{"formula": "Si", "case": "zinc at a substitutional site next to chromium at an interstitial site, charge -1, spin 5/2, about C3v symmetry, nucleus: Zn with 4 Si at 2.28 to 2.45 Å and 1 Cr at 2.48 Å, part of the defect, 2.48 Å from the atom with the most spin", "xc": "DD-PBE0 on HSE06 geometries", "remark": "the isotropic part lacks core polarization", "isotropic ⁶⁷Zn hyperfine coupling a [MHz]": -1.24, "axial ⁶⁷Zn hyperfine coupling b (A∥ = a + 2b) [MHz]": -0.10}
{"formula": "ZnO", "case": "silver-for-zinc substitution next to a magnesium-for-zinc substitution, charge 0, spin 1/2, about C1 symmetry, nucleus: Zn with 4 O at 1.96 to 1.99 Å, 3.06 Å from the atom with the most spin", "xc": "HSE06", "remark": "the isotropic part lacks core polarization", "isotropic ⁶⁷Zn hyperfine coupling a [MHz]": -5.62, "axial ⁶⁷Zn hyperfine coupling b (A∥ = a + 2b) [MHz]": 0.67}
{"formula": "tetragonal GeO2", "case": "zinc-for-germanium substitution, charge +1, spin 3/2, about C2h symmetry, nucleus: Zn with 6 O at 1.95 to 2.06 Å, part of the defect, 2.06 Å from the atom with the most spin", "xc": "r²SCAN on HSE06 geometries", "remark": "the isotropic part lacks core polarization", "isotropic ⁶⁷Zn hyperfine coupling a [MHz]": -19.4, "axial ⁶⁷Zn hyperfine coupling b (A∥ = a + 2b) [MHz]": -5.37}
{"formula": "β-Ga2O3", "sg": "C2/m", "case": "aluminum-for-gallium substitution next to a zinc-for-gallium substitution, charge 0, spin 1/2, on the Ga site with 4 O at a mean 1.84 Å and the Ga site with 6 O at a mean 2.00 Å, about C1 symmetry, nucleus: Zn with 4 O at 1.89 to 2.03 Å, part of the defect, 2.03 Å from the atom with the most spin", "xc": "PBEsol on HSE06 geometries", "remark": "the isotropic part lacks core polarization", "isotropic ⁶⁷Zn hyperfine coupling a [MHz]": -11.1, "axial ⁶⁷Zn hyperfine coupling b (A∥ = a + 2b) [MHz]": -2.60}
{"formula": "GaAs", "case": "zinc-for-gallium substitution next to an arsenic vacancy, charge -1, spin 1/2, about Cs symmetry, nucleus: Zn with 3 As at 2.39 to 2.40 Å, part of the defect, 4.12 Å from the atom with the most spin", "xc": "PBEsol on HSE06 geometries", "remark": "this charge is never the stable one; the isotropic part lacks core polarization", "isotropic ⁶⁷Zn hyperfine coupling a [MHz]": 0.01, "axial ⁶⁷Zn hyperfine coupling b (A∥ = a + 2b) [MHz]": 0.07}
{"formula": "AlN", "case": "zinc-for-aluminum substitution next to an aluminum vacancy, charge 0, spin 1, about Cs symmetry, nucleus: Zn with 4 N at 1.98 to 2.04 Å, part of the defect, 3.16 Å from the atom with the most spin", "xc": "r²SCAN on HSE06 geometries", "remark": "the ground state is unsure; may be spin-contaminated; the isotropic part lacks core polarization", "isotropic ⁶⁷Zn hyperfine coupling a [MHz]": 11.2, "axial ⁶⁷Zn hyperfine coupling b (A∥ = a + 2b) [MHz]": 1.51}